dysprosium(III) oxide [Ia-3], arsenic-for-dysprosium substitution, Wyckoff 8a site with 6 O neighbours, mean distance 2.28 Å, under the most favourable growth conditions, Δμ_As = 0 eV and Δμ_Dy = -5.84 eV relative to the elemental phases
functional: r2SCAN with HSE06 band edges
remark: the guest's 4f shell is frozen; not checked against measurements
ΔEf(q = +2) with the Fermi energy at the VBM: -3.29 eV
ΔEf(q = +1) with the Fermi energy at the VBM: -0.28 eV
ΔEf(q = 0) with the Fermi energy at the VBM: 1.64 eV
ΔEf(q = -1) with the Fermi energy at the VBM: 6.43 eV
ΔEf(q = -2) with the Fermi energy at the VBM: 10.38 eV
defect formation energy at mid-gap: 1.64 eV

aqueous oxidation of the Si-Si bond of SiH2(OH)-SiH2PH2 (a cluster model of phosphorus-doped silicon) by peracetic acid, 3 extra explicit H2O, [etchant] = 1 M, multistep oxidation pathway
functional: ωB97M-V/C-PCM//B3LYP-D4
remark: this method missed its lab check; in ωB97M-V/SMD it lies below a neighboring minimum, so is no barrier from that side
free energy of TS1 with respect to the isolated reactants at 25 °C (Si–O formation with 2 H transfers): 86.4 kJ mol⁻¹

metallic silver [Fm-3m], intrinsic stacking fault (ISF) on (111), in-plane biaxial strain of −2% (negative = compressive)
functional: RPBE on r2SCAN geometries
remark: not checked against measurements
fault energy per unit area: 9.5 mJ/m²

the reaction CH3CHCHC(CH3)O* → CH3CCHC(CH3)O* + H* on Al/Ni-terminated NiAl(110)
functional: RPBE//rev-vdW-DF2
remark: not checked against measurements
surface reaction energy ΔE, each adsorbate in its own cell: 0.47 eV

hafnium dioxide [Pca2₁], defect pair of a silicon-for-hafnium substitution and a carbon-for-oxygen substitution, lowest-energy configuration for each charge state
functional: DD-r2SCAN
remark: not checked against measurements
ε(+1/-2) − Ev: 4.03 eV
pressure coefficient of the (+1/-2) charge transition level with respect to the valence band edge: 12 meV/GPa
d[EC − ε(+1/-2)]/dP: -1 meV/GPa

Zr₅SiSb₃ [P6₃/mcm], after r2SCAN structural relaxation
functional: HSE06
specific Sharvin conductance, (0001) plane: 0.335 ×10¹⁵ S/m²
specific Sharvin conductance, (10-10) plane: 0.225 ×10¹⁵ S/m²
specific Sharvin conductance, (11-20) plane: 0.225 ×10¹⁵ S/m²
specific Sharvin conductance, (10-11) plane: 0.294 ×10¹⁵ S/m²

[Ru(H₂O)₆]³⁺(aq) + C₂H₃O₃⁻(aq) ⇌ [Ru(C₂H₃O₃)(H₂O)₄]²⁺(aq) + 2 H₂O, ligand, in any protonation state: glycolate
functional: r2SCAN-D4/SMD//B3LYP-D4 with no outer waters
remark: the same calculation in ωB97M-V/SMD missed its lab check; the method's mean absolute error on like measurements is 8.8 log units
log K for binding at 25 °C: 14.9

reaction Al(CH3)(Cp)* → Al(Cp)* + CH3* on Al/Ir-terminated IrAl(110)
functional: harmonic transition-state theory on optB88-vdW//rev-vdW-DF2
remark: the same calculation in rev-vdW-DF2 missed its lab check on barriers
base-10 logarithm of the forward reaction rate constant in s⁻¹ at 200 °C: -2.6
base-10 logarithm of the forward reaction rate constant in s⁻¹ at 300 °C: 0.1
base-10 logarithm of the forward reaction rate constant in s⁻¹ at 400 °C: 2.0
log10 of the reverse rate coefficient in s⁻¹ per surface site at 300 °C, for unit coverages of the reacting species: 1.1

Mo₃S₃Br [R-3], after r2SCAN structural relaxation
functional: LAK + Boltzmann transport with a constant mean free path
remark: the same calculation in r2SCAN missed its lab check
1/(e·abs(mean RH)) at 295 K: 2.91 ×10²² cm⁻³
Hall mobility per nanometre of carrier mean free path (T = 295 K): 0.573 cm²/Vs

gaseous BEt2Cl, name: chlorodiethylborane
functional: PBE0-D3(BJ)//ωB97X-D3(BJ)
IP_vert: 9.99 eV
adiabatic ionization energy (AIE): 9.40 eV

gaseous BiI, name: bismuth monoiodide
functional: r2SCAN-D4//ωB97X-D3(BJ)
remark: not checked against measurements; a ground state's spin is unsure
adiabatic electron affinity EA_ad: 1.68 eV

AlMe3 adsorbed on fluorinated MgO(111), with 13.1 bridging F per nm², not dissociated, surface concentration 1.09E14 cm-2
functional: ωB97M-V//r2SCAN+rVV10
remark: not checked against measurements
adsorption energy referenced to ½ (AlMe3)2: 0.02 eV

H atom transfer from adsorbed COH to the Si-terminated CoSi₂(111) surface, leaving CO*
functional: harmonic transition-state theory on rev-vdW-DF2
remark: this method missed its lab check on barriers
base-10 logarithm of the forward reaction rate constant in s⁻¹ at 200 °C: 8.9
base-10 logarithm of the forward reaction rate constant in s⁻¹ at 300 °C: 9.6
base-10 logarithm of the forward reaction rate constant in s⁻¹ at 400 °C: 10.1
log10 of the reverse rate coefficient in s⁻¹ per surface site at 300 °C, for unit coverages of the reacting species: -3.8

amorphous SiO2 with 1.4 free OH per nm², ligand transfer O* + SF4 → O-SF3* + F*, which hands F to a top Si atom (originally bonded to 4 O), 1.45 nm² cell
functional: rev-vdW-DF2//r2SCAN+rVV10
remark: not checked against measurements; one patch of a glass that a learned potential made; the site is in a strained three-membered ring; the surface is metastable, as it has a lower form
energy of adsorption before the reaction step (negative if bound): -0.43 eV

MoO₂(C₂H₄)Cl* dissociation into MoO₂Cl* and C₂H₄* on Mo(110)
functional: harmonic transition-state theory on r2SCAN+rVV10//rev-vdW-DF2
remark: the same calculation in rev-vdW-DF2 missed its lab check on barriers
base-10 logarithm of the forward reaction rate constant in s⁻¹ at 200 °C: 3.0
base-10 logarithm of the forward reaction rate constant in s⁻¹ at 300 °C: 4.9
base-10 logarithm of the forward reaction rate constant in s⁻¹ at 400 °C: 6.2
log10 of the reverse rate coefficient in s⁻¹ per surface site at 300 °C, for unit coverages of the reacting species: 2.4

restructured amorphous Si₃N₄ with fluorine and NH, one impact of a neutral 25 eV Ar atom, incident along the normal, aimed at a point 0.1 Å from the highest Si atom, on a line that passes 0.69 Å from F 0.6 Å above the top and 0.10 Å from Si 0.8 Å below the top, slab at 0 K, at the moment of the greatest force on the projectile
functional: r²SCAN
remark: not checked against measurements; one trajectory, not a mean; a learned potential made the glass
E_pot relative to the resting slab plus the isolated projectile: 7.79 eV